We ran r2SCAN on Sn₅S₂Se₃ in No. 71 and found that its mean atomic volume is 26.2 A^3/atom.

When ZrRuNiIn in No. 216 is calculated with PBEsol, the mean atomic volume is 15.9 A^3/atom.

We ran HSEsol on AgGe₂P₃ in No. 8 and found that its mean atomic volume is 20.3 A^3/atom.

When Lu₄N₂O₃ in No. 12 is calculated with SevenNet-l3i5 (machine-learned potential), the mean atomic volume is 14.6 A^3/atom.

We ran r2SCAN on Sc3In2N5 in C2/m and found that its mean atomic volume is 11.9 A^3/atom.

We ran MACE-MPA-0 (machine-learned potential) on In4BP4Sb in R3m (at 3 GPa) and found that its mean atomic volume is 24.3 A^3/atom.

We ran r²SCAN+D3(BJ)-ATM on Sr₂ScNbO₆ in No. 225 and found that its mean atomic volume is 13.2 A^3/atom.

We ran PET-OMAD-S (machine-learned potential) on Au₂HgSnSeTe₃ in No. 8 and found that its mean atomic volume is 31.2 A^3/atom.